First-principles data

rhombohedral C1 S14 (space group R-3m) was studied in HSE06+D3 (remark: without LO-TO splitting), where its maximum zone-center phonon frequency (no LO-TO splitting) equals 1569 cm⁻¹. Within hybrid DFT (HSE06), ZnGa2Se2 (space group R-3m) (remark: doubtful: it relaxed to a cell whose proportions differ from the given one's by over 8%) is found to have a calculated electronic band gap of 1.25 eV.